First-principles data

r2SCAN+rVV10 run on SrBi2O4 (C2/m), neutral O vacancy, site 4i at 0.21 0 0.85, O-rich finished: unrelaxed formation energy = 4.08 eV, change of net moment = 0.0 μB
HSE06 run on Zn2TiO4 (P4322), interstitial O (remark: further charges may be stable) finished: transition level above valence band (+2/0) = 0.59 eV, transition level below conduction band (+2/0) = 3.57 eV, transition level above valence band (0/-2) = 2.92 eV, transition level below conduction band (0/-2) = 1.24 eV
r²SCAN run on monoclinic Ba(N3)2 (P21/m), (011) surface, terminated by 4 N over N, from the bulk band edges finished: ionization energy = 6.31 eV
r2SCAN with HSE06 band edges run on trigonal Ca2MgO3 (P-3m1), point defect V_O, site 2d at 1/3 2/3 0.85 (remark: further charges may be stable) finished: emission width at 300 K (electron capture at charge +2) = 0.61 eV
r2SCAN+rVV10 with HSE06 band edges run on rhombohedral BiInTe2 (R3m), point defect Bi_In, in the growth that favours it most (remark: further charges may be stable; The perfect crystal gains by a distortion that a defect or a carrier set off in another calculation, so it is probably unstable at 0 K, and these numbers are for the undistorted form) finished: formation energy with Fermi level in mid gap = -0.04 eV
r²SCAN run on orthorhombic LaIr2B2 (Fddd), (111) surface, terminated by La over B finished: outer atoms move out from slab middle (La) = -0.04 Å
r2SCAN+rVV10 with HSE06 band edges run on Sn5(BF4)F9 (P21/c), interstitial H, in the growth that favours it most finished: formation energy with Fermi level in mid gap = 1.44 eV
r²SCAN run on triclinic Cs2H2SiP4O14 (P-1), (001) surface, terminated by Cs over O and O, from the bulk band edges finished: ionization energy = 6.31 eV
HSE06 run on zinc blende ZnTe (F-43m), C hopping between interstitial positions, 2- charge state finished: migration barrier (in all three dimensions) = 1.00 eV
r2SCAN+rVV10 run on Ca2MgZnBi4 (I-4m2), neutral Ca vacancy, Ca-rich finished: unrelaxed formation energy = 3.01 eV
HSE06 run on Sr2PO3N (Pnma), (001) surface, ending in Sr over 2 O, from the bulk band edges finished: electron affinity = -1.31 eV
r2SCAN with HSE06 band edges run on KTP-type KGeO(PO4), point defect F_O, site 4a at 0.23 0.55 0.69 finished: transition level above valence band (+1/-1) = 4.33 eV, transition level below conduction band (+1/-1) = 1.31 eV
r²SCAN run on SrZn2Ge2 (I4/mmm), (101) surface, ending in half a plane of Sr over Zn finished: outer atoms move out from slab middle (Sr) = -0.27 Å
PBE0 run on orthorhombic HfO2 (Pca21), Zr_Hf-V_Hf complex (remark: Zr_Hf–v_Hf(0) has rearranged away from the named sites; the host may rearrange around Zr_Hf–v_Hf(0); Zr_Hf–v_Hf can rearrange into a lower defect; v_Hf(0) can rearrange into a lower defect; the host may rearrange around v_Hf(0); v_Hf can rearrange into a lower defect) finished: binding energy (positive if they attract) (Zr_Hf(0) + v_Hf(0) → Zr_Hf–v_Hf(0)) = 0.04 eV
r²SCAN run on tetragonal Sc3Si (P42/n), (001) surface, terminated by Sc (out of ScSi) over Si (out of ScSi) and 2 Sc finished: work function = 3.57 eV
r2SCAN+rVV10 with HSE06 band edges run on triclinic CsSbH2Cl8 (P-1), point defect W_Sb (remark: further charges may be stable) finished: transition level above valence band (+1/0) = 1.81 eV, transition level below conduction band (+1/0) = 1.59 eV
r2SCAN+rVV10 run on Ti2VSe6 (C2/m) finished: calculated band gap = 0.00 eV
r²SCAN run on DyBi2O4Br (P4/mmm), (001) surface, ending in half a plane of Br over Bi, from the bulk band edges (remark: 4f levels left out) finished: ionization energy = 6.99 eV
r2SCAN+rVV10 run on triclinic FeS6F2 (P-1), (011) surface, terminated by S over S and F, from the bulk band edges finished: ionization energy = 5.00 eV
r2SCAN with HSE06 band edges run on cubic ZrAuIn (F-43m), point defect C_In, in the growth that favours it most finished: formation energy with Fermi level at valence band top (charge +1) = 5.54 eV, formation energy with Fermi level at valence band top (charge 0) = 5.86 eV, formation energy with Fermi level at valence band top (charge -1) = 6.26 eV, formation energy with Fermi level at valence band top (charge -2) = 6.86 eV
r2SCAN+rVV10 run on rhombohedral Sr2MgPt (R3m) finished: energy of formation = -0.51 eV/atom
r2SCAN+rVV10 with HSE06 band edges run on orthorhombic CsCuS4 (P212121), point defect N_S, site 4a at 0.15 0.36 0.85 finished: unpaired electrons (charge +1) = 0.00, unpaired electrons (charge 0) = 1, unpaired electrons (charge -1) = 0.00
r2SCAN with HSE06 band edges run on monoclinic SrAl2O4, point defect Mg_Al, site 2a at 0.29 0.66 0.81, in the growth that favours it most finished: formation energy with Fermi level in mid gap = 0.89 eV
r²SCAN run on zinc blende InP, S_P-V_P complex (remark: at or just beyond a band edge in HSE06) finished: transition level above valence band (+4/+2) = -0.39 eV
r2SCAN+rVV10 run on monoclinic HgPuO2(TeO3)2 (C2/m) finished: layer electron affinity = 3.91 eV, layer thickness between outermost nuclei = 4.76 Å, layer spacing in the crystal = 5.84 Å, shortest contact between layers = 2.95 Å
r2SCAN with HSE06 band edges run on orthorhombic Mg3WN4 (Pmn21), point defect Mg_W finished: transition level above valence band (-2/-3) = 2.92 eV, transition level below conduction band (-2/-3) = 1.91 eV, transition level above valence band (-3/-4) = 4.00 eV, transition level below conduction band (-3/-4) = 0.82 eV
r²SCAN run on α-Al2O3 (R-3c), Ga_Al-O_i complex (remark: some electrons of Ga_Al–O_i(-4) may be the host's own; Ga_Al–O_i(-4) may not be converged; some electrons of Ga_Al(-2) may be the host's own) finished: binding energy (positive if they attract) (Ga_Al(-2) + O_i(-2) → Ga_Al–O_i(-4)) = 0.06 eV
r2SCAN with HSE06 band edges run on CuAu-ordered GaAlN2, point defect Si_Al, in the growth that favours it most finished: formation energy with Fermi level at valence band top (charge +1) = -2.54 eV, formation energy with Fermi level at valence band top (charge 0) = 1.58 eV
r²SCAN run on orthorhombic Nb7B6C3 (Cmmm), (001) surface, terminated by Nb5C2 over Nb2B6C finished: work function = 4.23 eV
HSE06 run on high-pressure clinoenstatite (MgSiO3) (C2/c), P on Si's site finished: transition level above valence band (+1/-1) = 4.91 eV, transition level below conduction band (+1/-1) = 1.73 eV
r²SCAN run on scheelite SrWO4 (I41/a), (112) surface, terminated by O over O, from the bulk band edges finished: ionization energy = 7.69 eV
r²SCAN run on tetragonal BaPdGe3 (I4mm), (101) surface, terminated by Ge over Pd finished: work function = 4.69 eV